Simulation summary

Crystal	Symmetry	Case	Functional	Remark	Result
PdZrSi	P31m, trigonal	gallium dopant on a silicon site (next to 6 Pd and 3 Zr), 1/9 substitution	AM05	-	density of states within about 0.4 eV of the Fermi level 0.516 states/eV per atom
Ga2Cu3Y	Cmmm, orthorhombic	-	OFR2	-	density of states within about 0.4 eV of the Fermi level 0.370 states/eV per atom
Al6CrTi	P4/mmm, tetragonal	-	HSE	-	density of states within about 0.4 eV of the Fermi level 0.274 states/eV per atom; spin polarisation near the Fermi level -29.35 %; largest spin moment on one atom 3.172 μB
SrIr5Zn7	C2	Al substituting for Zn (next to 4 Ir and 6 Zn), 1 in 14	r²SCAN	-	density of states within about 0.4 eV of the Fermi level 0.514 states/eV per atom
InRhLa4	C2/c, monoclinic	mercury dopant on an indium site, 1/4 substitution	mBEEF	-	density of states within about 0.4 eV of the Fermi level 0.979 states/eV per atom
δ-Ni2Si	-	-	GGA-PBEsol	-	density of states within about 0.4 eV of the Fermi level 0.417 states/eV per atom
Ga6HfSc	P4/mmm, tetragonal	-	GGA-PBEsol	-	density of states within about 0.4 eV of the Fermi level 0.320 states/eV per atom
Au4Ti	C2/m, monoclinic	indium dopant on a gold site, 1/24 substitution	r²SCAN	doubtful: the average over energy may be far from the value at the Fermi level itself, and can even change the other way	density of states within about 0.4 eV of the Fermi level 0.718 states/eV per atom
ordered BaIn0.5Ga1.5	Fmmm, orthorhombic	neutral gallium vacancy defect (site 2 of 2), calculated in a cell of 24 atoms	r²SCAN+D3(BJ)	-	density of states within about 0.4 eV of the Fermi level 0.560 states/eV per atom
RuNi4Al5	P4/m	-	GGA-PBEsol	-	density of states within about 0.4 eV of the Fermi level 0.452 states/eV per atom
In3Pd12Pt	P4/mmm, tetragonal	-	r²SCAN	-	density of states within about 0.4 eV of the Fermi level 0.890 states/eV per atom
Cu2Y2Te	P-6m2, hexagonal	-	TPSS	-	density of states within about 0.4 eV of the Fermi level 0.619 states/eV per atom